GGA-PBEsol gives the (001) surface of Fe5C2 [C2/c] (7.3 Å film) a net magnetic moment μ of 1.27 μB per atom. HISS+SOC predicts that the (010) surface of orthorhombic C1 Rb1 [#62] (thickness t = 4.7 Å) has a conduction band minimum below the vacuum level of 0.39 eV.